Relaxed structures from a DFT study of Al(CH3CH(CH2)CH3)3I adsorbed on Al/Cu-terminated θ-CuAl2(101)

They can include metastable forms and reference structures, such as a clean host or a free molecule. Learned potentials proposed many of the starting structures, and made any amorphous part.

A slab (Al65C12Cu32H27I), relaxed in rev-vdW-DF2 with the first 40 atoms held:
137
Lattice="14.366 0 0 -5.9777 13.0633 0 0 0 25" pbc="T T F"
Al 4.841 0.175 6
Al 9.481 1.808 6
Al -0.245 3.441 6
Al 4.395 5.074 6
Al 9.035 6.707 6
Al -0.691 8.339 6
Al 3.949 9.972 6
Al 8.589 11.605 6
Cu 0.677 1.055 6.348
Cu 5.317 2.688 6.348
Cu 9.958 4.321 6.348
Cu 0.232 5.954 6.348
Cu 4.872 7.587 6.348
Cu 9.512 9.22 6.348
Cu -0.214 10.852 6.348
Cu 4.426 12.485 6.348
Al 12.49 0.901 6.696
Al 2.764 2.534 6.696
Al 7.404 4.167 6.696
Al -2.322 5.8 6.696
Al 2.318 7.433 6.696
Al 6.958 9.066 6.696
Al -2.768 10.699 6.696
Al 1.872 12.332 6.696
Al 7.045 1.556 7.896
Al 11.685 3.189 7.896
Al 1.959 4.822 7.896
Al 6.599 6.455 7.896
Al -3.127 8.088 7.896
Al 1.513 9.721 7.896
Al 6.153 11.353 7.896
Al -3.573 12.986 7.896
Cu 4.492 1.402 8.244
Cu 9.132 3.035 8.244
Cu -0.594 4.668 8.244
Cu 4.046 6.301 8.244
Cu 8.686 7.934 8.244
Cu -1.04 9.567 8.244
Cu 3.6 11.2 8.244
Cu 8.24 12.833 8.244
Al 10.02 0.655 8.583
Al 0.296 2.273 8.586
Al 4.945 3.903 8.603
Al 9.611 5.555 8.583
Al -0.138 7.177 8.59
Al 4.503 8.801 8.593
Al 9.139 10.443 8.578
Al -0.568 12.076 8.599
Al 2.729 2.489 9.734
Al 7.391 4.176 9.683
Al -2.792 10.64 9.744
Al 12.466 0.856 9.754
Al -2.335 5.751 9.771
Al 2.3 7.375 9.769
Al 6.943 9.023 9.766
Al 1.865 12.274 9.792
Cu 3.19 4.993 10.144
Cu 7.838 6.645 10.139
Cu 2.743 9.88 10.142
Cu 7.382 11.528 10.145
Cu 3.64 0.099 10.156
Cu 8.266 1.75 10.197
Cu -1.452 3.362 10.154
Cu -1.898 8.256 10.154
Al 5.728 1.52 10.53
Al 10.353 3.182 10.524
Al 0.637 4.783 10.509
Al 5.271 6.456 10.496
Al 9.915 8.06 10.513
Al 0.202 9.654 10.493
Al 4.836 11.297 10.511
Al -4.905 12.97 10.512
Al 10.032 0.58 11.556
Al -0.645 11.971 11.608
Al 0.258 2.213 11.669
Al 4.885 3.869 11.653
Al 9.492 5.485 11.689
Al -0.216 7.096 11.664
Al 4.424 8.756 11.68
Al 9.063 10.38 11.658
Cu 12.094 1.987 12.039
Cu 2.354 3.608 12.022
Cu 6.957 5.317 12.008
Cu -2.751 6.881 12.043
Cu 1.902 8.473 12.043
Cu 6.541 10.155 12.039
Cu -3.196 11.766 11.996
Cu 7.456 0.292 12.068
Al 7.48 3 12.238
Al 2.836 1.24 12.327
Al 12.045 4.493 12.357
Al 2.321 6.093 12.363
Al 6.972 7.779 12.365
Al -2.778 9.387 12.356
Al 1.838 10.935 12.364
Al 6.546 12.66 12.351
H 4.297 0.093 14.342
H 4.232 1.878 14.278
H 1.919 0.758 14.542
I 7.845 1.578 14.522
C 4.057 0.998 14.936
H 5.075 3.854 14.949
H -0.315 9.681 15.008
H 1.127 11.703 15.139
H -1.309 11.148 15.173
H 2.276 3.112 15.264
C 2.593 0.958 15.416
H 5.496 5.532 15.352
C -0.567 10.516 15.684
C 5.168 4.571 15.782
H -3.37 11.897 15.94
C 2.142 2.298 15.996
H 1.976 9.534 15.993
C 0.685 11.302 16.076
H 4.161 4.717 16.208
Al 5.52 1.1 16.326
H 1.078 2.264 16.276
H 7.132 3.95 16.366
C -3.636 12.867 16.388
H -1.052 10.089 16.579
C 1.728 10.357 16.684
H -4.695 12.827 16.686
H 2.723 2.558 16.895
C 6.146 4.08 16.853
H 2.659 10.894 16.924
C 0.363 12.483 17.015
H -3.035 12.986 17.307
C 5.728 2.724 17.459
H 6.659 6.106 17.512
H 1.298 12.815 17.508
H 1.347 9.913 17.619
H -0.269 12.109 17.847
C 6.313 5.15 17.938
H 4.766 2.87 17.994
H 6.452 2.456 18.252
H 5.353 5.335 18.448
H 7.041 4.833 18.699

A slab (Al65C12Cu32H27I), relaxed in rev-vdW-DF2 with the first 40 atoms held:
137
Lattice="14.366 0 0 -5.9777 13.0633 0 0 0 25" pbc="T T F"
Al 4.841 0.175 6
Al 9.481 1.808 6
Al -0.245 3.441 6
Al 4.395 5.074 6
Al 9.035 6.707 6
Al -0.691 8.339 6
Al 3.949 9.972 6
Al 8.589 11.605 6
Cu 0.677 1.055 6.348
Cu 5.317 2.688 6.348
Cu 9.958 4.321 6.348
Cu 0.232 5.954 6.348
Cu 4.872 7.587 6.348
Cu 9.512 9.22 6.348
Cu -0.214 10.852 6.348
Cu 4.426 12.485 6.348
Al 12.49 0.901 6.696
Al 2.764 2.534 6.696
Al 7.404 4.167 6.696
Al -2.322 5.8 6.696
Al 2.318 7.433 6.696
Al 6.958 9.066 6.696
Al -2.768 10.699 6.696
Al 1.872 12.332 6.696
Al 7.045 1.556 7.896
Al 11.685 3.189 7.896
Al 1.959 4.822 7.896
Al 6.599 6.455 7.896
Al -3.127 8.088 7.896
Al 1.513 9.721 7.896
Al 6.153 11.353 7.896
Al -3.573 12.986 7.896
Cu 4.492 1.402 8.244
Cu 9.132 3.035 8.244
Cu -0.594 4.668 8.244
Cu 4.046 6.301 8.244
Cu 8.686 7.934 8.244
Cu -1.04 9.567 8.244
Cu 3.6 11.2 8.244
Cu 8.24 12.833 8.244
Al 10.019 0.655 8.585
Al 0.295 2.272 8.587
Al 4.946 3.903 8.602
Al 9.611 5.555 8.583
Al -0.138 7.177 8.59
Al 4.503 8.801 8.593
Al 9.137 10.443 8.577
Al -0.569 12.076 8.598
Al 2.729 2.491 9.73
Al 7.392 4.177 9.684
Al -2.792 10.638 9.741
Al 12.465 0.856 9.755
Al -2.336 5.751 9.771
Al 2.3 7.375 9.769
Al 6.943 9.023 9.766
Al 1.864 12.274 9.792
Cu 3.189 4.994 10.143
Cu 7.838 6.645 10.139
Cu 2.743 9.88 10.142
Cu 7.381 11.528 10.144
Cu 3.639 0.1 10.157
Cu 8.265 1.75 10.199
Cu -1.453 3.362 10.153
Cu -1.898 8.255 10.153
Al 5.727 1.52 10.527
Al 10.352 3.182 10.525
Al 0.636 4.783 10.508
Al 5.271 6.456 10.496
Al 9.915 8.058 10.512
Al 0.204 9.651 10.493
Al 4.835 11.298 10.512
Al -4.907 12.97 10.512
Al 10.029 0.58 11.559
Al -0.644 11.968 11.599
Al 0.256 2.213 11.669
Al 4.882 3.871 11.65
Al 9.491 5.484 11.69
Al -0.217 7.096 11.665
Al 4.424 8.756 11.679
Al 9.061 10.378 11.657
Cu 12.092 1.986 12.04
Cu 2.35 3.608 12.019
Cu 6.957 5.317 12.008
Cu -2.751 6.88 12.043
Cu 1.902 8.472 12.044
Cu 6.54 10.155 12.04
Cu -3.197 11.763 11.989
Cu 7.454 0.291 12.069
Al 7.469 2.998 12.239
Al 2.833 1.242 12.323
Al 12.044 4.493 12.357
Al 2.318 6.091 12.363
Al 6.972 7.779 12.366
Al -2.78 9.385 12.355
Al 1.838 10.934 12.366
Al 6.545 12.66 12.352
H 4.255 0.097 14.292
H 4.131 1.884 14.278
H 1.847 0.72 14.476
I 7.779 1.574 14.532
C 3.977 0.978 14.907
H 4.91 3.846 14.884
H -0.281 9.694 15.005
H -1.269 11.171 15.073
H 1.163 11.711 15.229
H 2.152 3.03 15.348
H 5.287 5.536 15.278
C 2.51 0.877 15.368
C -0.577 10.539 15.65
C 4.992 4.567 15.714
H -3.421 11.788 15.747
C 2.024 2.168 16.024
C 0.649 11.317 16.131
H 3.986 4.684 16.152
H 1.924 9.537 16.155
Al 5.43 1.104 16.306
H 0.957 2.096 16.286
H 6.977 3.99 16.271
C -3.703 12.72 16.259
H -1.137 10.127 16.506
H -4.762 12.645 16.549
C 5.997 4.108 16.773
C 1.633 10.367 16.821
H 2.587 2.383 16.947
C 0.268 12.504 17.039
H 2.549 10.896 17.126
H -3.105 12.784 17.186
C 5.614 2.754 17.405
H 6.492 6.15 17.396
H 1.175 12.852 17.572
H 1.179 9.932 17.727
C 6.165 5.196 17.84
H -0.398 12.129 17.845
H 4.653 2.889 17.946
H 6.35 2.515 18.197
H 5.209 5.375 18.361
H 6.907 4.899 18.596

A slab (Al65C12Cu32H27I), relaxed in rev-vdW-DF2 with the first 40 atoms held:
137
Lattice="14.366 0 0 -5.9777 13.0633 0 0 0 25" pbc="T T F"
Al 4.841 0.175 6
Al 9.481 1.808 6
Al -0.245 3.441 6
Al 4.395 5.074 6
Al 9.035 6.707 6
Al -0.691 8.339 6
Al 3.949 9.972 6
Al 8.589 11.605 6
Cu 0.677 1.055 6.348
Cu 5.317 2.688 6.348
Cu 9.958 4.321 6.348
Cu 0.232 5.954 6.348
Cu 4.872 7.587 6.348
Cu 9.512 9.22 6.348
Cu -0.214 10.852 6.348
Cu 4.426 12.485 6.348
Al 12.49 0.901 6.696
Al 2.764 2.534 6.696
Al 7.404 4.167 6.696
Al -2.322 5.8 6.696
Al 2.318 7.433 6.696
Al 6.958 9.066 6.696
Al -2.768 10.699 6.696
Al 1.872 12.332 6.696
Al 7.045 1.556 7.896
Al 11.685 3.189 7.896
Al 1.959 4.822 7.896
Al 6.599 6.455 7.896
Al -3.127 8.088 7.896
Al 1.513 9.721 7.896
Al 6.153 11.353 7.896
Al -3.573 12.986 7.896
Cu 4.492 1.402 8.244
Cu 9.132 3.035 8.244
Cu -0.594 4.668 8.244
Cu 4.046 6.301 8.244
Cu 8.686 7.934 8.244
Cu -1.04 9.567 8.244
Cu 3.6 11.2 8.244
Cu 8.24 12.833 8.244
Al 10.038 0.644 8.582
Al 0.321 2.277 8.599
Al 4.931 3.92 8.586
Al 9.582 5.542 8.585
Al -0.147 7.166 8.604
Al 4.527 8.819 8.583
Al 9.139 10.441 8.59
Al -0.585 12.069 8.595
Al 2.297 7.441 9.668
Al 12.469 0.843 9.762
Al 2.75 2.474 9.789
Al 7.379 4.12 9.755
Al -2.354 5.74 9.755
Al 6.945 9.017 9.772
Al -2.788 10.644 9.761
Al 1.857 12.288 9.764
Cu 3.633 0.086 10.144
Cu 8.277 1.73 10.145
Cu -1.451 3.355 10.146
Cu 2.756 9.911 10.134
Cu 3.178 5.011 10.19
Cu 7.824 6.627 10.152
Cu -1.893 8.255 10.157
Cu 7.382 11.521 10.155
Al 5.728 1.498 10.51
Al 10.359 3.161 10.511
Al 0.636 4.79 10.538
Al 5.263 6.446 10.523
Al 9.912 8.051 10.509
Al 0.187 9.715 10.499
Al 4.832 11.326 10.514
Al -4.89 12.932 10.496
Al 0.231 2.183 11.631
Al 4.933 3.841 11.564
Al 9.957 0.579 11.664
Al 9.519 5.478 11.664
Al -0.184 7.124 11.665
Al 4.408 8.752 11.693
Al 9.066 10.364 11.665
Al -0.663 12.018 11.679
Cu 7.433 0.356 12.038
Cu 12.064 1.973 12.03
Cu 6.997 5.249 12.038
Cu -2.741 6.867 12.021
Cu 1.879 8.579 11.993
Cu 6.531 10.143 12.045
Cu -3.188 11.745 12.037
Cu 2.358 3.558 12.06
Al 2.482 6.279 12.224
Al 12.056 4.483 12.341
Al -2.763 9.369 12.35
Al 2.726 1.143 12.37
Al 7.427 2.859 12.353
Al 6.959 7.754 12.362
Al 1.893 11.044 12.36
Al 6.509 12.649 12.362
H 0.607 7.767 14.363
H -1.444 9.114 14.424
I 2.637 4.901 14.516
H -0.837 6.741 14.473
H -0.605 4.13 14.901
C -0.211 7.459 15.047
H 2.82 8.208 15.157
H 12.91 1.829 15.286
H 11.326 3.804 15.305
C -1.044 8.698 15.389
H 0.657 10.066 15.375
H 4.429 8.794 15.636
H -2.91 7.624 15.745
H 0.214 2.005 15.886
C -0.941 3.859 15.928
H 11.851 5.382 15.946
C -0.826 2.336 16.037
C 3.423 8.549 16.014
C -0.21 9.819 16.008
C 11.964 4.294 16.061
H -0.812 10.733 16.136
C -2.264 8.364 16.244
H -2.87 9.262 16.445
H 2.968 9.483 16.385
Al 0.692 6.362 16.463
H 3.954 6.591 16.703
H 13.22 1.996 17.036
C -0.053 4.587 16.958
H 0.174 9.527 16.999
H 11.573 4.019 17.054
C 3.488 7.501 17.128
H 0.832 3.964 17.196
H -1.96 7.942 17.218
C 2.09 7.123 17.66
H -0.601 4.663 17.919
H 5.414 8.22 17.887
H 1.65 8.025 18.133
C 4.402 7.991 18.257
H 2.214 6.398 18.488
H 3.993 8.909 18.712
H 4.492 7.236 19.052

A slab (Al65C12Cu32H27I), relaxed in rev-vdW-DF2 with the first 40 atoms held:
137
Lattice="14.366 0 0 -5.9777 13.0633 0 0 0 25" pbc="T T F"
Al 4.841 0.175 6
Al 9.481 1.808 6
Al -0.245 3.441 6
Al 4.395 5.074 6
Al 9.035 6.707 6
Al -0.691 8.339 6
Al 3.949 9.972 6
Al 8.589 11.605 6
Cu 0.677 1.055 6.348
Cu 5.317 2.688 6.348
Cu 9.958 4.321 6.348
Cu 0.232 5.954 6.348
Cu 4.872 7.587 6.348
Cu 9.512 9.22 6.348
Cu -0.214 10.852 6.348
Cu 4.426 12.485 6.348
Al 12.49 0.901 6.696
Al 2.764 2.534 6.696
Al 7.404 4.167 6.696
Al -2.322 5.8 6.696
Al 2.318 7.433 6.696
Al 6.958 9.066 6.696
Al -2.768 10.699 6.696
Al 1.872 12.332 6.696
Al 7.045 1.556 7.896
Al 11.685 3.189 7.896
Al 1.959 4.822 7.896
Al 6.599 6.455 7.896
Al -3.127 8.088 7.896
Al 1.513 9.721 7.896
Al 6.153 11.353 7.896
Al -3.573 12.986 7.896
Cu 4.492 1.402 8.244
Cu 9.132 3.035 8.244
Cu -0.594 4.668 8.244
Cu 4.046 6.301 8.244
Cu 8.686 7.934 8.244
Cu -1.04 9.567 8.244
Cu 3.6 11.2 8.244
Cu 8.24 12.833 8.244
Al 10.038 0.644 8.582
Al 0.32 2.277 8.599
Al 4.93 3.92 8.588
Al 9.582 5.542 8.585
Al -0.147 7.167 8.604
Al 4.527 8.819 8.583
Al 9.139 10.442 8.59
Al -0.586 12.069 8.595
Al 2.298 7.441 9.668
Al 12.469 0.844 9.763
Al 2.749 2.477 9.789
Al 7.378 4.121 9.756
Al -2.355 5.741 9.754
Al 6.945 9.018 9.772
Al -2.789 10.646 9.76
Al 1.857 12.29 9.762
Cu 3.632 0.09 10.145
Cu 8.276 1.732 10.145
Cu -1.452 3.356 10.146
Cu 2.756 9.912 10.133
Cu 3.176 5.013 10.193
Cu 7.823 6.628 10.152
Cu -1.894 8.257 10.157
Cu 7.381 11.523 10.155
Al 5.726 1.502 10.51
Al 10.358 3.163 10.512
Al 0.635 4.791 10.537
Al 5.263 6.446 10.523
Al 9.91 8.053 10.508
Al 0.186 9.718 10.498
Al 4.831 11.328 10.514
Al -4.89 12.935 10.496
Al 0.23 2.185 11.632
Al 4.929 3.843 11.571
Al 9.956 0.58 11.664
Al 9.519 5.479 11.664
Al -0.187 7.127 11.662
Al 4.407 8.752 11.691
Al 9.064 10.367 11.665
Al -0.663 12.021 11.677
Cu 7.431 0.359 12.037
Cu 12.063 1.975 12.031
Cu 6.996 5.25 12.039
Cu -2.743 6.869 12.021
Cu 1.879 8.582 11.99
Cu 6.53 10.145 12.045
Cu -3.189 11.749 12.036
Cu 2.355 3.562 12.063
Al 2.47 6.279 12.227
Al 12.057 4.485 12.341
Al -2.769 9.372 12.345
Al 2.728 1.148 12.37
Al 7.427 2.861 12.353
Al 6.958 7.756 12.362
Al 1.896 11.048 12.355
Al 6.508 12.65 12.363
H 0.588 7.853 14.338
H -1.442 9.232 14.373
I 2.58 4.924 14.532
H -0.874 6.851 14.455
H -0.696 4.262 14.906
C -0.238 7.565 15.022
H 2.8 8.273 15.128
H 12.784 1.977 15.295
H 11.231 3.977 15.309
C -1.052 8.822 15.346
H 0.672 10.159 15.324
H 4.411 8.852 15.61
H -2.939 7.784 15.705
H 0.089 2.127 15.9
C -1.036 4 15.935
H 11.78 5.548 15.947
C -0.946 2.475 16.047
C 3.399 8.623 15.984
C -0.206 9.939 15.953
C 11.876 4.458 16.064
H -0.792 10.866 16.058
C -2.283 8.519 16.198
H 2.952 9.569 16.335
H -2.874 9.43 16.385
Al 0.642 6.473 16.455
H 3.905 6.673 16.71
H 13.092 2.142 17.046
C -0.137 4.717 16.963
H 0.163 9.659 16.953
H 11.48 4.191 17.058
C 3.446 7.595 17.117
H 0.733 4.078 17.21
H -1.991 8.103 17.178
C 2.041 7.239 17.646
H -0.687 4.812 17.921
H 5.377 8.3 17.876
H 1.606 8.154 18.099
C 4.358 8.095 18.242
H 2.153 6.53 18.489
H 3.96 9.029 18.673
H 4.43 7.356 19.054
